MACE-MPA-0 (machine-learned potential) predicts that Zr5Ru4Cu (P4/mmm) has a minimum optical phonon frequency ω_min at the Γ point (imaginary modes negative) of 42.49 1/cm. r2SCAN+rVV10 predicts that the point defect Mn(V) in monoclinic VTi₄Ge₃ (C2/c, No. 15) (on 1 of 4 sublattice sites) has a substitution energy E_sub of 0.73 eV. HSE03 gives the (11-20) surface of Hf2CSe (R3m) (10.1 Å film) a D(E) averaged from about 0.2 eV below to about 0.2 eV above E_F of 0.270 states/eV per atom. GGA-PBEsol gives Al substituting for Ga (4-fold site) in Sc3RuCoGa4 (P3) (1 in 12) a D(E) averaged from about 0.4 eV below to about 0.4 eV above E_F of 0.556 states/eV per atom. GGA-PBEsol predicts that monoclinic ordered Mo₀.₃₇₅W₀.₆₂₅N (C2/m, No. 12) has a D(E) averaged from about 0.4 eV below to about 0.4 eV above E_F of 0.359 states/eV per atom, a maximum zone-centre vibrational frequency of the computational cell of 615.5 1/cm and a mixing energy relative to MoN and WN in the P63/mmc structure of -0.358 meV atom⁻¹. RPA@r2SCAN gives monoclinic ordered NbMo₀.₅W₀.₅B (Pm, No. 6) a mixing energy relative to NbMoB and NbWB in the Cmcm structure of -0.252 meV atom⁻¹. r2SCAN+rVV10 predicts that the orthorhombic GaNiV₄ (100) surface (Cmmm, No. 65) (7.8 Å slab) has an E_vac − E_F of 4.62 eV. GGA-PBEsol predicts that the tetragonal Ag₂SiAs₂ (110) surface (I4̄2d, No. 122) (7.2 Å slab) has an E_vac − E_CBM of 4.08 eV. HSE predicts that the monoclinic Al₂GaSb₃ (010) surface (Cc, No. 9) (6.5 Å slab) has an ionisation energy of 5.24 eV. r2SCAN0 predicts that monoclinic BiSe₂ (C2/m, No. 12) has a calculated E_g of 2.08 eV. DD-r2SCANH gives Br substituting for Se (6-fold site) in CsCuZrSe3 (Cmcm) (1 in 18) a net μ_spin per cell of 1 μ_B and a largest atomic spin magnetic moment of 0.386 μ_B. HISS predicts that the (110) surface of AuCu4 (I4/m) (16.5 Å film) has a D(E) averaged from about 0.2 eV below to about 0.2 eV above E_F of 0.221 states/eV per atom. HSE predicts that rhombohedral Zn₂Cd₃MgO₆ (R3, No. 146) has an a-axis length of 5.892 Å and a unit-cell parameter c of 16.80 Å. mBEEF predicts that the monoclinic CdSr₂TeO₆ (010) surface (C2/m, No. 12) (11.5 Å slab) has an ionisation energy of 6.45 eV. PET-OMat-S (machine-learned potential) gives triclinic Mo₂Ta₈NbTi (P1̄, No. 2) an isotropic shear modulus μ (Hill approximation) of 46.15 GPa, a Young's modulus (Voigt–Reuss–Hill average) of 127.8 GPa, a maximum zone-centre vibrational frequency of the computational cell of 208.6 1/cm, a mixing energy relative to NbTa₄Mo and TiTa₄Mo in the C2/m structure of 0.760 meV atom⁻¹, an isotropic Poisson ratio (VRH) of 0.385 and a v_L (polycrystal) of 4.215 km s⁻¹. PBEsol+SOC predicts that the point defect Zn(Ag) in rhombohedral AgUBa₃S₆ (R3̄c, No. 167) (on 1 of 4 sublattice sites) (remark: doubtful: the moment doesn't fit the electron count, so bands are partly filled on this k-mesh) has a net μ_spin per cell of 3.864 μ_B, a largest atomic spin magnetic moment of 1.100 μ_B and a highest atom-resolved orbital moment m_L in absolute value of 1.561 μ_B.